First-principles data

At the transition-state theory on ωB97M-V//r²SCAN+rVV10 level, the reaction O-H* + ZrCp(NMe2)3 → O-Zr(C5H5)(NMe2)2* + HNMe2 (ZrCp(NMe2)3 = (cyclopentadienyl)tris(dimethylamido)zirconium) at a full inhibitor layer of butanethiol (bound by BuSH + OH* → C4H9S* + H2O; 3.3 per nm²) on amorphous HfO₂ with 6.7 OH per 100 Å² of surface (1.19 nm² supercell, gas pressure 10 Pa) (remark: not checked against measurements; a surface atom is drawn up, over an unknown barrier; from a constrained structure, not a true saddle; one patch of a glass that a learned potential made; with estimated vibrations) shows a log10 of the rate constant of the reaction from the adsorbed state in s⁻¹ (250 °C) of -7.4.
At the transition-state theory on rev-vdW-DF2//r²SCAN+rVV10 level, the reaction O-[C3H9Si]* + MoCl5 → O-MoCl4* + [C3H9Si]Cl at a full inhibitor layer of (dimethylamino)trimethylsilane (bound by SiMe3(NMe2) + H* → SiC3H9* + C2H7N; 2.5 per nm²) on α-cristobalite SiO2(101) with 4.9 single silanols per nm² (1.63 nm² cell, gas at 10 Pa) (remark: not checked against measurements; a higher saddle may lie on the way; with estimated vibrations) shows a log10 of the rate constant of the reaction from the adsorbed state in s⁻¹ (400 °C) of -12.5.